DFT results

IrMgNiSc (110) surface (F-43m, cubic), thickness t = 11.0 Å / r2SCAN+rVV10 / work function: 4.0 eV
Ba3Au4Cu2 (C2/m), (001) surface, 8.7 Å film / r2SCAN / work function: 2.8 eV
Al3Cu3Ni2 (10-10) surface (P-62m, hexagonal), thickness t = 5.6 Å / HSEsol / work function: 4.5 eV
Ga2PdSr (11-20) surface (R-3m, rhombohedral), thickness t = 4.3 Å / PBEsol / work function: 3.6 eV